Simulation summary

1. reaction Ru(acac)3(g) + 4 Al(CH3CH(CH2)CH3)3(g) → RuAl(s) + 3 Al(CH3CH(CH2)CH3)2(acac)(g) + 6 CH3C(CH2)CH3(g) + 3 H2(g), acac: acetylacetonate: ωB97M-V with measured sublimation enthalpies and rev-vdW-DF2's formation energy of the solid (remark: this method missed its lab check) 298 K reaction enthalpy -4.88 eV
2. TiSi (Pnma), Pd impurity, rich limits set by the pure elements or spontaneous vacancies, ignoring other compounds: r2SCAN meta-GGA (remark: not checked against measurements) equilibrium E_a for interstitial diffusion from the ground-state site, Ti-rich 5.14 eV, equilibrium E_a for interstitial diffusion from the ground-state site, Si-rich 4.33 eV
3. NH₂/H-terminated Si(100)-(2×1) (one of each per dimer, all NH₂ on the same side of the dimer row), reaction N-H* + ZrCp(NMe2)3 → N-Zr(C5H5)(NMe2)2* + HNMe2 (first ligand exchange), 1.18 nm² cell: r2SCAN+rVV10 (remark: its k-points omit Γ, so the gap may be too wide) vacuum-aligned lowest empty level of the slab after reaction and purge of any gaseous product -2.59 eV
4. encounter complex in the gas-phase protolytic reaction of Ga(CH₃)(NH₂)₂ with NH₃ yielding Ga(NH₂)₃ and CH₄, singlet: ωB97X-D3(BJ) H–C separation for the bond created by the reaction 3.29 angstrom, Mayer bond order for the hydrogen–carbon bond established in the course of the reaction 0.00